DFT results

Crystal & Symmetry & Theory & Calculated energy gap [eV] \\
\hline
orthorhombic As1 K1 S3 & Immm & DFT-PBEsol & 0.85 \\
rhombohedral Ba2 F1 Li1 O2 & R$\bar{3}$m & hybrid DFT (HSE06) & 4.16 \\